Simulation summary

According to transition-state theory on HSE06-D3(BJ)//r2SCAN+rVV10, the reaction O-B(NMe2)2* + H2O → O-B(NMe2)(OH)* + HNMe2 (co-reactant's ligand exchange; following O-H* + B(NMe2)3 → O-B(NMe2)2* + HNMe2; the grafted B is bonded to one O of the surface) on α-cristobalite SiO2(101) with 4.9 single silanols per nm² (1.63 nm² cell) (remark: r2SCAN+rVV10 missed its lab check on barriers; a lower path may exist) has a log10 surface reaction rate constant (s⁻¹, from the adsorbed state, 300 °C) of 3.9 and a log10 surface reaction rate constant (s⁻¹, from the adsorbed state, 400 °C) of 5.2.

At the PW6B95-D3(BJ)//ωB97X-D3(BJ) level, the homogeneous gas-phase ligand exchange Hf(N(CH3)2)4 + SiH2I2 → Hf(N(CH3)2)3I + SiH2IN(CH3)2 (remark: not checked against measurements) shows a heat of reaction ΔH at 298 K of -107.2 kJ mol⁻¹.

At the DFT-r2SCAN level, intergranular diffusion of Cu along the Σ5 (310)[001] symmetrical tilt boundary in fcc Al (remark: this method missed its lab check) shows an E_segr vs the solute in its ground-state site in bulk Al (<0 = bound) of -0.44 eV.

According to LC-ωPBE + transition-state theory with a kT/h prefactor, a Si dangling bond (backed by three O) near the interface of SiO2 on Si0.5Ge0.5(001) strained to Si (3.6 Å into the amorphous SiO2 from interface 2, total charge 0, reaction: Si• + NH3 → Si-NH2 + H) (remark: one path at one site in one model; the bonds that change differ from those named; an end point may not be fully relaxed; more than one step, with one saddle converged; the products have a lower arrangement; not checked against measurements) has a log10(k_reverse [s⁻¹]) at 125 °C, incl. ZPE of 7.6 and a log10(k_reverse [s⁻¹]) at 400 °C, incl. ZPE of 10.0.

According to rev-vdW-DF2, CH2CCH2* → CH2CCH* + H* on Co(0001) (remark: this method missed its lab check; the saddle is mainly another motion than the bond's breaking) has a transition-state energy referenced to the vapour-phase reactant of -1.56 eV.

At the LAK on r2SCAN geometries level, an O atom (bonded to 2 In and 2 Ga; 2.80 Å from the defect) at an O vacancy (charge +2; the missing O was bonded to 2 In and 1 Ga; nearest metals In at 2.1 Å, Ga at 2.2 Å, In at 2.5 Å, In at 2.9 Å and In at 3.1 Å) in amorphous In-Ga oxide (In:Ga = 1:2) (remark: such values missed their lab check; a learned potential made the glass; includes a lasting rearrangement of the glass) shows a ¹⁷O quadrupolar coupling constant C_Q of 3.13 MHz.

At the DFT-HSE06 level, F on O's site next to N on O's site in rutile GeO2 [P42/mnm] (charge +1, spin 1/2, about C2v symmetry, nucleus: O with 3 Ge at 1.88 to 1.91 Å, 3.18 Å from the atom with the most spin, mean of 2 alike) shows a ¹⁷O principal hyperfine coupling constant (smallest in magnitude) of -1.02 MHz, a ¹⁷O A-tensor eigenvalue of intermediate magnitude of 1.15 MHz, a largest-magnitude principal value of the ¹⁷O hyperfine tensor of 1.18 MHz and a core contribution to the ¹⁷O Fermi contact term of 0.31 MHz.

According to rev-vdW-DF2//r2SCAN+rVV10, the removal of one surface atom as SiI2(g) on initially clean Si(100)-p(2×2) with buckled dimers after adsorption of 8.5 I atoms per nm² (periodic surface cell, 1.18 nm² in area) (remark: not checked against measurements; a rebuilt layer, which a real surface needn't reach; an upper bound) has an E_removal (easiest site found, any ligands from the surface) of 0.74 eV.

At the HISS level, N on O's site in HfO2 [Pca21] (on the O site with 3 Hf neighbours at a mean 2.10 Å, net spin 0 μB at charge +3 and 1 μB at charge +2) (remark: it has rearranged away from the named sites) shows a mass-weighted displacement ΔQ between charge states +3 and +2 of 5.35 amu^½ Å and a largest atom displacement on changing charge state, +3/+2 of 0.64 angstrom.

According to DFT-HSE06, an O vacancy with added H and F near the interface of monoclinic HfO2(001) on amorphous SiO2 (0.7 Å into the monoclinic HfO2 from interface 1) (remark: one site in one model; shallow levels aren't counted) has a stable charge q for EF at the VBM of monoclinic HfO2 of 2 e and a stable charge with the Fermi level at the CBM of monoclinic HfO2 of 0.00 e.

According to B3LYP-D4/C-PCM, the aqueous cleavage of the Si-O bond of Si(OSiH3)(OH)2-OSiH3 (a cluster model of SiO2) by HF2⁻ (1 further explicit water, etchant at 1 mol/L, associative path) (remark: this method missed its lab check; with so few waters the barrier may be far off) has an increase in Gibbs energy at 25 °C across the pair of points setting the barrier in ωB97M-V of 55.7 kJ mol⁻¹.

At the HSEsol level, the Li_Zn–Li_Zn complex in zincite (ZnO) (lowest-energy configuration for each charge state) (remark: the pair may not be bound; not checked against measurements) shows a lowest diagonal component of the elastic dipole tensor in its principal axes, for charge state -2 and a Fermi level at the valence band edge (positive if it swells the crystal) of -6.2 eV, a middle of the three eigenvalues of the elastic dipole P, charge state q = -2, Fermi level pinned at the VBM, P > 0 for expansion of -6.0 eV and a largest principal value of the elastic dipole tensor in charge state -2 with the Fermi level at the VBM (positive for lattice expansion) of -5.4 eV.